Computed values

When wurtzite Al0.67Sc0.33N with 8.33% Si on the cation sublattice and 8.33% C on the anion sublattice (stress-free, one quasi-random Al28Sc16Si4C4N44 cell, single domain) is calculated with PBEsol (remark: not checked against measurements), the elastic constant C11 is 299 GPa, the elastic constant C12 is 154 GPa, the elastic constant C13 is 130 GPa, the elastic constant C33 is 188 GPa and the elastic constant C44 is 102 GPa. When polar orthorhombic (Pca21) HfO2 with Ba on 9.38% of the cation sites and compensating vacancies on 4.69% of the O sites (stress-free, one quasi-random Hf29Ba3O61 cell, single domain, axis 1 the long one and 3 along the polarization as counted from fluorite) is calculated with HSE06 (remark: not checked against measurements; a more distorted form of the stress-free polar phase is lower), the elastic constant C11 is 271 GPa, the elastic constant C22 is 308 GPa, the elastic constant C33 is 300 GPa, the elastic constant C23 is 92 GPa, the elastic constant C13 is 68 GPa and the elastic constant C12 is 96 GPa. We ran PBEsol on wurtzite-type AlN with indium substituted on 8.33% and yttrium on 8.33% of the cation sites (stress-free, one quasi-random Al40In4Y4N48 cell, single domain) (remark: not checked against measurements) and found that its elastic constant C11 is 318 GPa, its elastic constant C12 is 134 GPa, its elastic constant C13 is 110 GPa, its elastic constant C33 is 302 GPa and its elastic constant C44 is 90 GPa. We ran r²SCAN+rVV10 on polar Pca2₁ Hf0.5Zr0.5O2 containing Ga on 6.25% of cation sites together with compensating O-site vacancies on 1.56% of O sites ((001) film at -1% biaxial strain, one quasi-random Hf15Zr15Ga2O63 cell, single domain, axis 1 the long one and 3 along the polarization as counted from fluorite) (remark: not checked against measurements) and found that its elastic constant C11 is 381 GPa, its elastic constant C22 is 403 GPa, its elastic constant C33 is 414 GPa, its elastic constant C23 is 143 GPa, its elastic constant C13 is 116 GPa and its elastic constant C12 is 165 GPa. We ran PBEsol on wurtzite GaN doped with 8.33% B on the cation sites ((0001) film at +3% biaxial strain, one quasi-random Ga44B4N48 cell, single domain) (remark: not checked against measurements) and found that its elastic constant C11 is 306 GPa, its elastic constant C12 is 86 GPa, its elastic constant C13 is 86 GPa, its elastic constant C33 is 343 GPa and its elastic constant C44 is 100 GPa. We ran LDA on wurtzite AlN with Sr on 8.33% of the cation sites and Hf on 8.33% of the cation sites (stress-free, one quasi-random Al40Sr4Hf4N48 cell, single domain) (remark: not checked against measurements) and found that its elastic constant C11 is 310 GPa, its elastic constant C12 is 138 GPa, its elastic constant C13 is 117 GPa, its elastic constant C33 is 285 GPa and its elastic constant C44 is 91 GPa. We ran PBEsol on polar orthorhombic (Pca21) HfO2 with Y on 6.25% of the cation sites, Si on 3.12% of the cation sites and compensating vacancies on 1.56% of the O sites (stress-free, one quasi-random Hf29Y2SiO63 cell, single domain, axis 1 the long one and 3 along the polarization as counted from fluorite) (remark: not checked against measurements) and found that its elastic constant C11 is 341 GPa, its elastic constant C22 is 364 GPa, its elastic constant C33 is 373 GPa, its elastic constant C23 is 124 GPa, its elastic constant C13 is 114 GPa and its elastic constant C12 is 133 GPa. We ran r2SCAN on polar orthorhombic (Pca21) ZrO2 with Ce on 6.25% of the cation sites ((111) film at 0% biaxial strain, one quasi-random Zr30Ce2O64 cell, single domain, axis 1 the long one and 3 along the polarization as counted from fluorite) (remark: not checked against measurements) and found that its elastic constant C11 is 340 GPa, its elastic constant C22 is 381 GPa, its elastic constant C33 is 374 GPa, its elastic constant C23 is 128 GPa, its elastic constant C13 is 103 GPa and its elastic constant C12 is 134 GPa. When wurtzite ZnO with Li on 8.33% of the cation sites and Sc on 8.33% of the cation sites (stress-free, one quasi-random Zn40Li4Sc4O48 cell, single domain) is calculated with HSE06 (remark: not checked against measurements), the elastic constant C11 is 192 GPa, the elastic constant C12 is 109 GPa, the elastic constant C13 is 90 GPa, the elastic constant C33 is 159 GPa and the elastic constant C44 is 42 GPa. When wurtzite Al0.75Sc0.25N with Gd on 8.33% of the cation sites (stress-free, one quasi-random Al32Sc12Gd4N48 cell, single domain) is calculated with r²SCAN+rVV10 (remark: not checked against measurements), the elastic constant C11 is 288 GPa, the elastic constant C12 is 147 GPa, the elastic constant C13 is 127 GPa, the elastic constant C33 is 229 GPa and the elastic constant C44 is 93 GPa. We ran LDA on ZnO (wurtzite), Al content 12.5% of cation sites, compensating cation vacancies 6.25% of cation sites (stress-free, one quasi-random Zn39Al6O48 cell, single domain) (remark: not checked against measurements) and found that its elastic constant C11 is 194 GPa, its elastic constant C12 is 114 GPa, its elastic constant C13 is 100 GPa, its elastic constant C33 is 198 GPa and its elastic constant C44 is 38 GPa. We ran LDA on P6_3mc GaN ((0001) film at +2% biaxial strain, single domain) (remark: not checked against measurements) and found that its elastic constant C11 is 331 GPa, its elastic constant C12 is 107 GPa, its elastic constant C13 is 91 GPa, its elastic constant C33 is 367 GPa and its elastic constant C44 is 99 GPa. When polar Pca2₁ Hf0.75Zr0.25O2 containing La on 6.25% of cation sites together with compensating O-site vacancies on 1.56% of O sites (stress-free, one quasi-random Hf23Zr7La2O63 cell, single domain, axis 1 the long one and 3 along the polarization as counted from fluorite) is calculated with LDA (remark: not checked against measurements), the elastic constant C11 is 386 GPa, the elastic constant C22 is 376 GPa, the elastic constant C33 is 370 GPa, the elastic constant C23 is 132 GPa, the elastic constant C13 is 128 GPa and the elastic constant C12 is 157 GPa. We ran PBEsol on wurtzite-type Al0.67Sc0.33N with zinc substituted on 8.33% and titanium on 8.33% of the cation sites (stress-free, one quasi-random Al24Sc16Ti4Zn4N48 cell, single domain) (remark: not checked against measurements) and found that its elastic constant C11 is 278 GPa, its elastic constant C12 is 153 GPa, its elastic constant C13 is 135 GPa, its elastic constant C33 is 134 GPa and its elastic constant C44 is 94 GPa. When polar Pca2₁ Hf0.5Zr0.5O2 containing Er on 6.25% of cation sites together with compensating O-site vacancies on 1.56% of O sites ((111) film at +2% biaxial strain, one quasi-random Hf15Zr15Er2O63 cell, single domain, axis 1 the long one and 3 along the polarization as counted from fluorite) is calculated with r2SCAN (remark: not checked against measurements), the elastic constant C11 is 270 GPa, the elastic constant C22 is 364 GPa, the elastic constant C33 is 367 GPa, the elastic constant C23 is 110 GPa, the elastic constant C13 is 71 GPa and the elastic constant C12 is 95 GPa. We ran LDA on Ca/Nb co-substituted Pca2₁ Hf0.5Zr0.5O2 (Ca on 6.25% of cation sites, Nb on 12.5% of cation sites) (stress-free, one quasi-random Hf13Zr13Nb4Ca2O64 cell, single domain, axis 1 the long one and 3 along the polarization as counted from fluorite) (remark: not checked against measurements) and found that its elastic constant C11 is 389 GPa, its elastic constant C22 is 380 GPa, its elastic constant C33 is 357 GPa, its elastic constant C23 is 130 GPa, its elastic constant C13 is 125 GPa and its elastic constant C12 is 158 GPa. When wurtzite AlN doped with 16.7% Y on the cation sites ((0001) film at 0% biaxial strain, one quasi-random Al40Y8N48 cell, single domain) is calculated with r²SCAN+rVV10 (remark: not checked against measurements), the elastic constant C11 is 317 GPa, the elastic constant C12 is 140 GPa, the elastic constant C13 is 119 GPa, the elastic constant C33 is 291 GPa and the elastic constant C44 is 96 GPa. We ran r²SCAN+rVV10 on Y/Ta co-substituted Pca2₁ ZrO2 (Y on 6.25% of cation sites, Ta on 6.25% of cation sites) ((001) film at +2% biaxial strain, one quasi-random Zr28Y2Ta2O64 cell, single domain, axis 1 the long one and 3 along the polarization as counted from fluorite) (remark: not checked against measurements) and found that its elastic constant C11 is 226 GPa, its elastic constant C22 is 349 GPa, its elastic constant C33 is 335 GPa, its elastic constant C23 is 102 GPa, its elastic constant C13 is 61 GPa and its elastic constant C12 is 63 GPa. When wurtzite-type AlN with lithium substituted on 8.33% and phosphorus on 8.33% of the cation sites (stress-free, one quasi-random Al40Li4P4N48 cell, single domain) is calculated with PBEsol (remark: not checked against measurements), the elastic constant C11 is 328 GPa, the elastic constant C12 is 121 GPa, the elastic constant C13 is 99 GPa, the elastic constant C33 is 269 GPa and the elastic constant C44 is 100 GPa. We ran r²SCAN+rVV10 on Ca/Nb co-substituted Pca2₁ HfO2 (Ca on 3.12% of cation sites, Nb on 6.25% of cation sites) (stress-free, one quasi-random Hf29Nb2CaO64 cell, single domain, axis 1 the long one and 3 along the polarization as counted from fluorite) (remark: not checked against measurements) and found that its elastic constant C11 is 394 GPa, its elastic constant C22 is 405 GPa, its elastic constant C33 is 393 GPa, its elastic constant C23 is 131 GPa, its elastic constant C13 is 115 GPa and its elastic constant C12 is 152 GPa. When w-Al0.75Sc0.25N with 6.25% O on the anion sublattice and 2.08% compensating vacancies on the cation sublattice ((0001) film at +1% biaxial strain, one quasi-random Al35Sc12N45O3 cell, single domain) is calculated with LDA (remark: not checked against measurements), the elastic constant C11 is 303 GPa, the elastic constant C12 is 142 GPa, the elastic constant C13 is 125 GPa, the elastic constant C33 is 208 GPa and the elastic constant C44 is 104 GPa. We ran LDA on wurtzite AlN doped with 41.7% Lu on the cation sites (stress-free, one quasi-random Al28Lu20N48 cell, single domain) (remark: not checked against measurements) and found that its elastic constant C11 is 265 GPa, its elastic constant C12 is 141 GPa, its elastic constant C13 is 135 GPa, its elastic constant C33 is 187 GPa and its elastic constant C44 is 84 GPa. We ran r2SCAN on wurtzite Al0.67Sc0.33N doped with 8.33% Lu on the cation sites (stress-free, one quasi-random Al28Sc16Lu4N48 cell, single domain) (remark: not checked against measurements) and found that its elastic constant C11 is 286 GPa, its elastic constant C12 is 146 GPa, its elastic constant C13 is 131 GPa, its elastic constant C33 is 193 GPa and its elastic constant C44 is 99 GPa. We ran r²SCAN+rVV10 on polar orthorhombic (Pca21) ZrO2 with Sn on 6.25% of the cation sites (stress-free, one quasi-random Zr30Sn2O64 cell, single domain, axis 1 the long one and 3 along the polarization as counted from fluorite) (remark: not checked against measurements) and found that its elastic constant C11 is 334 GPa, its elastic constant C22 is 379 GPa, its elastic constant C33 is 366 GPa, its elastic constant C23 is 118 GPa, its elastic constant C13 is 88 GPa and its elastic constant C12 is 128 GPa. We ran r²SCAN+rVV10 on wurtzite Al0.83Sc0.17N with La on 16.7% of the cation sites (stress-free, one quasi-random Al32Sc8La8N48 cell, single domain) (remark: not checked against measurements) and found that its elastic constant C11 is 231 GPa, its elastic constant C12 is 134 GPa, its elastic constant C13 is 112 GPa, its elastic constant C33 is 233 GPa and its elastic constant C44 is 64 GPa. When wurtzite-type AlN with magnesium substituted on 16.7% and zirconium on 16.7% of the cation sites ((0001) film at -2% biaxial strain, one quasi-random Al32Mg8Zr8N48 cell, single domain) is calculated with r²SCAN+rVV10 (remark: not checked against measurements), the elastic constant C11 is 324 GPa, the elastic constant C12 is 155 GPa, the elastic constant C13 is 124 GPa, the elastic constant C33 is 284 GPa and the elastic constant C44 is 84 GPa. When wurtzite GaN doped with 50% Y on the cation sites (stress-free, one quasi-random Ga24Y24N48 cell, single domain) is calculated with PBEsol (remark: not checked against measurements), the elastic constant C11 is 181 GPa, the elastic constant C12 is 119 GPa, the elastic constant C13 is 111 GPa, the elastic constant C33 is 154 GPa and the elastic constant C44 is 63 GPa. When Pca21-phase ZrO2 doped with 6.25% La and 3.12% Ge (cation-site basis) and containing 1.56% compensating O vacancies (O-site basis) (stress-free, one quasi-random Zr29La2GeO63 cell, single domain, axis 1 the long one and 3 along the polarization as counted from fluorite) is calculated with r²SCAN+rVV10 (remark: not checked against measurements), the elastic constant C11 is 330 GPa, the elastic constant C22 is 370 GPa, the elastic constant C33 is 372 GPa, the elastic constant C23 is 131 GPa, the elastic constant C13 is 116 GPa and the elastic constant C12 is 133 GPa. When Sc/Ta co-substituted Pca2₁ Hf0.5Zr0.5O2 (Sc on 3.12% of cation sites, Ta on 3.12% of cation sites) (stress-free, one quasi-random Hf15Zr15ScTaO64 cell, single domain, axis 1 the long one and 3 along the polarization as counted from fluorite) is calculated with PBEsol (remark: not checked against measurements), the elastic constant C11 is 375 GPa, the elastic constant C22 is 386 GPa, the elastic constant C33 is 375 GPa, the elastic constant C23 is 128 GPa, the elastic constant C13 is 113 GPa and the elastic constant C12 is 147 GPa. When polar Pca2₁ ZrO2 containing K on 6.25% of cation sites together with compensating O-site vacancies on 4.69% of O sites (stress-free, one quasi-random Zr30K2O61 cell, single domain, axis 1 the long one and 3 along the polarization as counted from fluorite) is calculated with PBEsol (remark: not checked against measurements; a more distorted form of the stress-free polar phase is lower), the elastic constant C11 is 324 GPa, the elastic constant C22 is 301 GPa, the elastic constant C33 is 308 GPa, the elastic constant C23 is 106 GPa, the elastic constant C13 is 105 GPa and the elastic constant C12 is 127 GPa. When Pca2₁ Hf0.25Zr0.75O2 with an uncompensated oxygen-vacancy concentration of 6.25% of the O sublattice (stress-free, one quasi-random Zr24Hf8O60 cell, single domain, axis 1 the long one and 3 along the polarization as counted from fluorite) is calculated with HSE06 (remark: not checked against measurements), the elastic constant C11 is 351 GPa, the elastic constant C22 is 374 GPa, the elastic constant C33 is 346 GPa, the elastic constant C23 is 120 GPa, the elastic constant C13 is 102 GPa and the elastic constant C12 is 139 GPa. We ran PBEsol on wurtzite Al0.67Sc0.33N doped with 8.33% Ga on the cation sites ((0001) film at +3% biaxial strain, one quasi-random Al28Sc16Ga4N48 cell, single domain) (remark: not checked against measurements) and found that its elastic constant C11 is 273 GPa, its elastic constant C12 is 136 GPa, its elastic constant C13 is 129 GPa, its elastic constant C33 is 122 GPa and its elastic constant C44 is 116 GPa.